Computed values

Within r²SCAN, a freestanding NW (wire axis ∥ [100], D = 0.8 nm) of MoSi2 (molybdenum disilicide) [I4/mmm, #139] (12-atom Mo4Si8 repeat unit, axial transport at 300 K) (remark: not checked against measurements; another spin state competes) is found to have a ballistic electrical conductance for a chemical potential shift of -0.2 eV of 4.37 G₀, a ballistic electrical conductance for a chemical potential shift of -0.1 eV of 3.34 G₀, a ballistic electrical conductance for a chemical potential shift of +0.1 eV of 3.49 G₀ and a ballistic electrical conductance for a chemical potential shift of +0.2 eV of 3.84 G₀.

B_{i} in cubic yttrium oxide was studied in HSE (remark: a lower state may be missing; the host's gap may be too narrow; this method missed its lab check), where its ε(+3/+1) − Ev equals 3.99 eV, its Ec − ε(+3/+1) equals 1.66 eV, its ε(+1/0) − Ev equals 4.62 eV, its Ec − ε(+1/0) equals 1.03 eV, its ε(0/-1) − Ev equals 4.94 eV and its Ec − ε(0/-1) equals 0.72 eV.

Within HSE, a Ga vacancy containing extra H near the interface of amorphous HfO2 on amorphous InGa3Zn2O8 (3.0 Å into the a-InGa3Zn2O8 from interface 1) (remark: one site in one model; the passivant doesn't stay bonded at the defect; the defect moves or rebonds away from this site) is found to have a total spin magnetization in charge state +3 of 1 Bohr magnetons, a nearest-neighbor distance of the H atom, to O, charge state +3 of 0.968 angstrom, an IAO atomic charge of H for the defect in charge state +3 of 0.39 e and a largest atomic Hirshfeld spin population, on O, charge state +3 of 0.44 Bohr magnetons.

Within r²SCAN, an O atom (bonded to 3 In; 3.23 Å from the defect) at an O vacancy holding one H (charge -1; as H on metal; the missing O was bonded to 3 In and 1 Ga; nearest metals Ga at 1.7 Å, In at 2.4 Å, In at 2.6 Å, In at 2.9 Å and In at 3.4 Å) in amorphous In-Ga-Zn-O (In:Ga:Zn = 3:1:1) (remark: not checked against measurements; a learned potential made the glass; it may ionize in a larger cell; metals trap two of the electrons, and in HSE06 such forms are almost never as stable as charge +1; includes a lasting rearrangement of the glass; without the cell's charged background, about 0.2 eV higher per unit of positive charge; with the core hole its sign may differ) is found to have an O 1s BE shift (initial state only) vs. mean O BE of the defect-free film of -0.30 eV and a change in the atom's initial-state O 1s binding energy on introducing the defect of 0.13 eV.

The reaction MoCl5 → MoCl4(CH3)* + Cl* (in which the surface's Si-C bond parts, with what it took from the surface in brackets) on amorphous SiO2 with 4.1 Si-CH3 per nm² (1.45 nm² cell, gas at 10 Pa) was studied in transition-state theory on r2SCAN+rVV10 (remark: this method missed its lab check on sticking probabilities; may include the release of crowding strain; one patch of a glass that a learned potential made; the slab may have a lower form), where its base-10 logarithm of the per-site net rate in s⁻¹ at 150 °C, assuming no competing reactions equals -21.6, its base-10 logarithm of the per-site net rate in s⁻¹ at 250 °C, assuming no competing reactions equals -17.7, its base-10 logarithm of the per-site net rate in s⁻¹ at 350 °C, assuming no competing reactions equals -15.1 and its base-10 logarithm of the per-site net rate in s⁻¹ at 450 °C, assuming no competing reactions equals -13.2.

a 2-atom Cu cluster on Ta(110) (lowest form found, unreacted with the surface) was studied in r2SCAN+rVV10 (remark: this method missed its lab check), where its energy released per atom when isolated adatoms aggregate into the cluster (positive if exothermic) equals 0.05 eV, its detachment energy of one atom to an isolated adatom equals 0.10 eV, its formation energy per atom relative to the bulk metal equals -0.01 eV and its binding energy per atom relative to free atoms (positive = bound) equals 4.14 eV.

gaseous c-Si6H12⁻ (doublet, anion of: cyclohexasilane) was studied in ωB97X-D3(BJ), where its smallest silicon-hydrogen bond distance equals 1.495 angstrom, its longest Si–H bond distance equals 1.528 angstrom, its minimum Si-Si bond length equals 2.327 angstrom and its greatest internuclear distance between two Si atoms bonded to each other equals 2.411 angstrom.

Within transition-state theory on r2SCAN+rVV10, the reaction N-H* + Hf(MeCp)2Me2 → N-Hf(MeCp)Me2* + MeCpH (Hf(MeCp)2Me2 = dimethylbis(methylcyclopentadienyl)hafnium) on amorphous Si3N4 with 4.3 NH2 and 4.3 NH per nm² (2.33 nm² cell, gas at 10 Pa) (remark: this method missed its lab check on sticking probabilities; its edge-sharing tetrahedra may be unusually reactive; one patch of a glass that a learned potential made; the slab has a lower form; with estimated vibrations) is found to have a base-10 logarithm of the per-site net rate in s⁻¹ at 150 °C, assuming no competing reactions of -15.4, a base-10 logarithm of the per-site net rate in s⁻¹ at 250 °C, assuming no competing reactions of -13.1, a base-10 logarithm of the per-site net rate in s⁻¹ at 350 °C, assuming no competing reactions of -11.5 and a base-10 logarithm of the per-site net rate in s⁻¹ at 450 °C, assuming no competing reactions of -10.3.